r2SCAN meta-GGA run on monoclinic Sn₂CdTeO₈ (No. 15) finished: energy of formation = -1.50 eV per atom
r2SCAN meta-GGA run on MgIr2Sn2 (P-3m1) finished: energy of formation = -0.35 eV per atom
r2SCAN meta-GGA run on tetragonal TiRu₂Ge (No. 123) finished: energy of formation = -0.59 eV per atom
r2SCAN meta-GGA run on monoclinic Cu₃YCa₂O₆ (No. 12) finished: energy of formation = -2.14 eV per atom
GGA-PBEsol run on orthorhombic lead metatantalate (PbTa₂O₆) (No. 62) finished: energy of formation = -2.58 eV per atom
GGA-PBEsol run on ZrTiN2 (R-3m) finished: energy of formation = -1.88 eV per atom
HSE06 hybrid DFT run on orthorhombic Nb₂SrSe₄ (No. 57) finished: energy of formation = -1.39 eV per atom
r2SCAN+rVV10 run on cubic In₅Cs₃F₁₂ (No. 229) finished: energy of formation = -2.49 eV per atom
r2SCAN meta-GGA run on tetragonal HfSr₂GeO₆ (No. 87) finished: energy of formation = -3.08 eV per atom
r2SCAN meta-GGA run on monoclinic lutetium hafnate (Lu₂Hf₂O₇) (No. 12) finished: energy of formation = -3.72 eV per atom
r2SCAN meta-GGA run on monoclinic Al₂Ga₄SrBa₃O₁₂Te (No. 8) finished: energy of formation = -2.67 eV per atom
r2SCAN+D4 run on orthorhombic mercury(II) sulfide (HgS) (No. 62) finished: energy of formation = -0.22 eV per atom [lab value: HgS (α (cinnabar), P3121): formation enthalpy = -58.2 kJ/mol (298 K)]
HSE06 hybrid DFT run on orthorhombic ZnCs₂Te₂ (No. 72) finished: energy of formation = -1.04 eV per atom
r2SCAN+rVV10 run on TlGeO3 (Pm-3m) finished: energy of formation = -1.20 eV per atom
r2SCAN meta-GGA run on trigonal W₂NaCs₃O₆S₂ (No. 164) finished: energy of formation = -2.05 eV per atom
r2SCAN meta-GGA run on trigonal Mg₆B₂N (No. 164) finished: energy of formation = -0.27 eV per atom